First-principles data

[r²SCAN] interstitial H in amorphous In-Ti oxide (In:Ti = 5:1), charge -1, as a hydroxyl whose O is bonded to In at 2.25 Å, In at 2.29 Å, In at 2.57 Å, with the next O 2.07 Å from H (remark: a learned potential made the glass; this method's wavenumbers just missed their lab check): harmonic O-H stretch wavenumber = 3511 cm-1, O-H bond length = 0.977 Å, Bader charge of H = 0.57 e